formula & symmetry & case & theory & remark & result \\
\hline
baddeleyite (ZrO$_{2}$) & - & substitutional Sc impurity at the Zr site adjacent to a vacant O site, in its lowest form at each charge & r²SCAN & the supercell may bias an open shell's anisotropy; not checked against measurements & lowest principal value of the elastic dipole (positive if it expands the crystal) (charge 0) -4.7 eV; middle principal value of the elastic dipole (positive if it expands the crystal) (charge 0) -1.9 eV; highest principal value of the elastic dipole (positive if it expands the crystal) (charge 0) -0.1 eV \\
baddeleyite-type HfO$_{2}$ & - & substitutional Ca impurity at the Hf site adjacent to a substitutional Si impurity at the Hf site, in its lowest form at each charge & DD-r2SCAN & not checked against measurements & lowest principal value of the elastic dipole (positive if it expands the crystal) (charge -2, Fermi level at the valence band top) -6.2 eV; middle principal value of the elastic dipole (positive if it expands the crystal) (charge -2, Fermi level at the valence band top) 13.9 eV; highest principal value of the elastic dipole (positive if it expands the crystal) (charge -2, Fermi level at the valence band top) 21.9 eV \\
HfZrO$_{4}$ & Pc & substitutional N impurity at the O site adjacent to a substitutional Ta impurity at the Hf site, an ordered alloy, in its lowest form at each charge & HSE06 & not checked against measurements & lowest principal value of the elastic dipole (positive if it expands the crystal) (charge 0) -3.9 eV; middle principal value of the elastic dipole (positive if it expands the crystal) (charge 0) -2.0 eV; highest principal value of the elastic dipole (positive if it expands the crystal) (charge 0) -1.5 eV \\
4H-SiC & - & antisite C on the Si sublattice adjacent to a substitutional Ga impurity at the Si site, in its lowest form at each charge & HSE06 & not checked against measurements & lowest principal value of the elastic dipole (positive if it expands the crystal) (charge -1, Fermi level at the valence band top) -10.2 eV; middle principal value of the elastic dipole (positive if it expands the crystal) (charge -1, Fermi level at the valence band top) -9.7 eV; highest principal value of the elastic dipole (positive if it expands the crystal) (charge -1, Fermi level at the valence band top) -4.6 eV \\
wurtzite GaN & P63mc & Ir on Ga's site, in its lowest form at each charge & r²SCAN & not checked against measurements & lowest principal value of the elastic dipole (positive if it expands the crystal) (charge +2, Fermi level at the valence band top) 1.8 eV; middle principal value of the elastic dipole (positive if it expands the crystal) (charge +2, Fermi level at the valence band top) 9.3 eV; highest principal value of the elastic dipole (positive if it expands the crystal) (charge +2, Fermi level at the valence band top) 9.3 eV \\
alpha-quartz SiO$_{2}$ & P3$_{2}$21 & substitutional Hf impurity at the Si site adjacent to a substitutional Mg impurity at the Si site, in its lowest form at each charge & HSE06 & the supercell may bias an open shell's anisotropy; depends on the cell's size; not checked against measurements & lowest principal value of the elastic dipole (positive if it expands the crystal) (charge -1, Fermi level at the valence band top) -8.9 eV; middle principal value of the elastic dipole (positive if it expands the crystal) (charge -1, Fermi level at the valence band top) 6.7 eV; highest principal value of the elastic dipole (positive if it expands the crystal) (charge -1, Fermi level at the valence band top) 20.1 eV \\
tetragonal GeO$_{2}$ & - & substitutional F impurity at the O site adjacent to a substitutional Ga impurity at the Ge site, in its lowest form at each charge & HSE06 & not checked against measurements & lowest principal value of the elastic dipole (positive if it expands the crystal) (charge 0) 2.0 eV; middle principal value of the elastic dipole (positive if it expands the crystal) (charge 0) 6.7 eV; highest principal value of the elastic dipole (positive if it expands the crystal) (charge 0) 9.5 eV \\
β-Ga$_{2}$O$_{3}$ & - & substitutional Zn impurity at the Ga site adjacent to H at an interstitial site, in its lowest form at each charge & HSE06 & the supercell may bias an open shell's anisotropy; not checked against measurements & lowest principal value of the elastic dipole (positive if it expands the crystal) (charge +1, Fermi level at the valence band top) 5.8 eV; middle principal value of the elastic dipole (positive if it expands the crystal) (charge +1, Fermi level at the valence band top) 6.3 eV; highest principal value of the elastic dipole (positive if it expands the crystal) (charge +1, Fermi level at the valence band top) 9.7 eV \\
sinoite (Si$_{2}$N$_{2}$O) & - & Co at an interstitial site, in the lowest form on its migration path & HSE06 & a rival form or path lies close; the supercell may bias an open shell's anisotropy; not checked against measurements & lowest principal value of the elastic dipole (positive if it expands the crystal) (charge 0) -5.1 eV; middle principal value of the elastic dipole (positive if it expands the crystal) (charge 0) -2.2 eV; highest principal value of the elastic dipole (positive if it expands the crystal) (charge 0) -1.4 eV \\
Si & - & substitutional N impurity adjacent to a substitutional Te impurity, in its lowest form at each charge & HSE06 & - & lowest principal value of the elastic dipole (positive if it expands the crystal) (charge +1, Fermi level at the valence band top) -13.4 eV; middle principal value of the elastic dipole (positive if it expands the crystal) (charge +1, Fermi level at the valence band top) -13.4 eV; highest principal value of the elastic dipole (positive if it expands the crystal) (charge +1, Fermi level at the valence band top) 8.8 eV \\
cubic Y$_{2}$O$_{3}$ & - & Be at an interstitial site, in the lowest form on its migration path & HSE06 & a rival form or path lies close; not checked against measurements & lowest principal value of the elastic dipole (positive if it expands the crystal) (charge +2, Fermi level at the valence band top) 4.4 eV; middle principal value of the elastic dipole (positive if it expands the crystal) (charge +2, Fermi level at the valence band top) 7.7 eV; highest principal value of the elastic dipole (positive if it expands the crystal) (charge +2, Fermi level at the valence band top) 9.3 eV \\